Crystal & Symmetry & Functional & Electronic density of states near the Fermi level (within about 0.4 eV) [states/eV per atom] \\
\hline
Zr$_4$Nb$_2$C$_3$N$_3$ & P$\bar{3}$m1, No. 164 & DFT (PBEsol) & 0.296 \\